PBEsol gives RhCu [P-6m2] a ΔHf of 0.11 eV per atom.

MACE-MPA-0 (machine-learned potential) predicts that CrNb3C2N2 [#187] (remark: not the ground state) has a ΔHf of -0.53 eV per atom.